Calculated properties

compound & space group & case & functional & remark & formation energy [eV/atom] & observed \\
\hline
tetragonal YInN2 & P4/mmm, tetragonal & - & r2SCAN meta-GGA & - & -0.91 & - \\
MgO & F-43m & - & r2SCAN meta-GGA & - & -2.89 & MgO (periclase, Fm-3m): formation enthalpy = -601.7 kJ/mol (298 K, coarse crystals) \\
VOCl & Pmmn & - & DFT-LDA & doubtful: it includes the strain energy of another functional's geometry & -1.99 & formation enthalpy = -138.4 kcal/mol (298 K) \\
alpha′-Ga2S3 & Cc, monoclinic & - & GGA-PBE & - & -0.68 & formation enthalpy = -516.3 kJ/mol (298 K) \\
orthorhombic YScB4 & Immm, orthorhombic & - & MACE-MPA-0 (machine-learned potential) & - & -0.68 & - \\
rhombohedral GaAlO3 & R-3, rhombohedral & - & MACE-MPA-0 (machine-learned potential) & - & -2.58 & - \\
monoclinic Mg2Ti3O8 & C2/m, monoclinic & - & GGA-PBE & - & -2.91 & - \\
α-GeSe & Pnma, orthorhombic & freestanding sheet, 1-layer slab & GGA-PBEsol & doubtful: it includes the strain energy of another functional's geometry & -0.16 & - \\